Computed values

A Cl atom (bonded to Hf; one of 4 alike) of intact adsorbed HfCl4 on α-cristobalite SiO2(101) surface with 4.9 NH2 groups per nm² (adsorption density 0.61 nm⁻²) was studied in r2SCAN+rVV10 (remark: one of several forms of this termination; the surface is metastable, as it has a lower form), where its internuclear distance of the chlorine-hafnium bond equals 2.40 angstrom and its height above the topmost non-hydrogen atom of the adsorbate-free surface equals 0.8 angstrom.